Simulation summary

HSE06 gives ordered Si₀.₅Sn₀.₅ (space group Pmma) ((001)-plane biaxial strain: +2.4%) a computed band gap of 0.22 eV.

HSE06 gives KGeO6I (space group P312) a computed band gap of 4.79 eV.

evGW0@r²SCAN predicts that YScIn₂N₄ (yttrium scandium indium nitride) (space group Pmm2) has a computed band gap of 2.36 eV.

HSE06 predicts that Ga7As4Sb3 (space group R3m) (at 8 GPa) has a computed band gap of 0.62 eV.

r2SCAN gives sodium bismuth fluoride (NaBiF₄) (space group P4/mmm) a computed band gap of 4.25 eV.

r²SCAN+D3(BJ)-ATM predicts that InBi₂S₄Cl (space group C2/m) has a computed band gap of 2.05 eV.

HSE06 predicts that MoRu2Ni (space group P-6m2) (at 3 GPa) has a computed band gap of 0.00 eV.

SCAN+rVV10 predicts that Al₂InNAs₂ (space group I4̄m2) (biaxially strained by +3% in the (001) plane, cell otherwise fixed) has a computed band gap of 0.00 eV.